Calculated properties

According to HSE06 hybrid DFT, the gallium-nitrogen pair (Ga$_\text{In}$–N$_\text{O}$) in bixbyite In$_{2}$O$_{3}$ (charge +3, spin 1, on the In site with 6 O at a mean 2.19 Å, about C1 symmetry, nucleus: In with 6 O at 2.09 to 2.44 Å, 3.3 Å from the atom with the most spin) (remark: the ground state is unsure; the isotropic part lacks core polarization) has an isotropic ¹¹⁵In hyperfine coupling a of 12.4 MHz and an axial ¹¹⁵In hyperfine coupling b (A∥ = a + 2b) of 3.11 MHz.

At the r2SCAN on HSE06 geometries level, the phosphorus-silicon pair (P$_\text{In}$–Si$_\text{In}$) in zinc-blende InP (No. 216) (charge +2, spin 1/2, about Cs symmetry, nucleus: In with 4 P at 2.54 to 2.63 Å, 6.7 Å from the atom with the most spin) (remark: the isotropic part lacks core polarization; in a test radical the isotropic part was over 25% off the all-electron value) shows an isotropic ¹¹⁵In hyperfine coupling a of 132 MHz and an axial ¹¹⁵In hyperfine coupling b (A∥ = a + 2b) of 12.6 MHz.

At the DD-PBE0 on HSE06 geometries level, substitutional indium on the hafnium site in hafnium oxide (HfO$_{2}$) (No. 29) (charge +1, spin 1, about C1 symmetry, nucleus: In with 7 O at 2.06 to 2.44 Å, part of the defect, 2.33 Å from the atom with the most spin) (remark: a lower, rearranged state exists; the electron may be partly the host's own; the isotropic part lacks core polarization) shows an isotropic ¹¹⁵In hyperfine coupling a of -82.7 MHz and an axial ¹¹⁵In hyperfine coupling b (A∥ = a + 2b) of 1.06 MHz.